DFT results

| compound | space group | case | functional | remark | result |
|---|---|---|---|---|---|
| Mo3Al | No. 223 | substitutional Al on the Mo sublattice paired with a single Mo vacancy | RPBE | not checked against measurements | association energy (energy cost of separating the pair) for Mo vacancy and Al on Mo's site 0.65 eV |
| single N-for-O substitution in an amorphous oxide with cation composition In:Ga:Zn = 2:1:3 | - | at an O site originally bonded to Ga at 1.89 Å, In at 2.09 Å, In at 2.19 Å | DD-PBE0 | a learned potential made the glass; not checked against measurements, and a related check on crystals missed; one site in one model; may include the glass's own relaxation | E_CBM - E(-/+) 0.64 eV; E(-/+) - E_VBM 2.25 eV |